{"compound": "TiMo₂Si₅Ge", "space_group": "C2", "method": "r²SCAN", "enthalpy of formation [eV/atom]": -0.41}
{"compound": "Mn₂Rh₃Sb", "space_group": "P3̄m1", "system": "(101̄0) surface plane, slab thickness = 3.8 Å", "method": "r²SCAN", "work function Φ [eV]": 4.34}
{"compound": "InAl₅P₃Sb₃", "space_group": "P3m1", "system": "cadmium replacing indium (CdIn), substituted fraction x = 1/4", "method": "mBEEF", "remark": "doubtful: the moment doesn't fit the electron count, so bands are partly filled on this k-mesh", "cell spin magnetic moment [μ_B]": 0.556, "largest on-site spin moment [μ_B]": 0.068}
{"compound": "La₂AlSi₂", "space_group": "P4/mbm", "system": "neutral vacant lanthanum site (VLa), vs. pure elements, 30 atoms/cell", "method": "BEEF-vdW", "remark": "doubtful: it includes the strain energy of another functional's geometry", "defect formation energy [eV]": 3.32}